Calculated properties

InGaZnO₄ in the amorphous phase, Ga atom (bonded to 4 O; 3.96 Å from the defect) at interstitial H (charge +1; as a hydroxyl; nearest metals In at 2.4 Å, Zn at 2.5 Å, Zn at 2.6 Å, In at 2.6 Å and Ga at 2.7 Å) | HSE06 on r²SCAN geometries (remark: such values missed their lab check; a learned potential made the glass) | quadrupole coupling C_Q of ⁷¹Ga: -20.1 MHz